Calculated properties

| formula | symmetry | method | work function [eV] |
|---|---|---|---|
| Ga2Au3Rb(3 1 0) | No. 62 | DFT-r2SCAN | 3.62 |
| SnMnCo2(3 1 1) | No. 225 | DFT-r2SCAN | 4.24 |